Calculated properties

vdW-DF-cx gives ReTcSe2S2 (P-1, No. 2) a calculated energy band gap of 0.32 eV. r²SCAN predicts that CaHf5TiTaCo7Sb8 (R3m, No. 160) has a shear elastic modulus of 74 GPa and an elastic modulus (E) of 184 GPa. r2SCAN+rVV10 predicts that AcHgIn (P63mc, No. 186) has a ρ_calc of 10.13 g/cm^3, an energy relative to competing phases of -39 meV per atom, a cohesive energy Ec of 3.06 eV per atom and a DOS(EF) of 0.11 per eV per atom. r²SCAN gives LiLu2AgMg8S12 (Pm) a magnetization M of 0.00 μ_B/atom.